We ran HSE on a vacancy on the Si site near the SiO2-on-4H-SiC(1-100) interface (2.1 Å into the 4H-SiC from interface 2, at a site bonded to 4 C) (remark: one site in one model; the defect moves or rebonds away from this site) and found that its total spin magnetisation in charge state +1 is 1 Bohr magnetons, its minimum C–C distance across the vacancy (q = +1) is 1.53 Å and its largest atomic Hirshfeld spin population, on C, charge state +1 is 0.45 Bohr magnetons.